First-principles data

| Formula | System | Method | Remark | ¹⁷O NMR quadrupolar coupling parameter C_Q [MHz] |
|---|---|---|---|---|
| a-InGaZnO (In:Ga:Zn = 3:1:2) | O atom (bonded to 2 In, 1 Ga and 1 Zn; 2.83 Å from the defect) at interstitial H (charge -1; as a hydroxyl; nearest metals Ga at 2.3 Å, In at 2.6 Å, In at 2.8 Å, In at 2.8 Å and Ga at 3.0 Å) | LAK on r2SCAN geometries | such values missed their lab check; a learned potential made the glass; it may ionize in a larger cell; metals trap two of the electrons, and in HSE06 such forms are almost never as stable as charge +1 | 2.73 |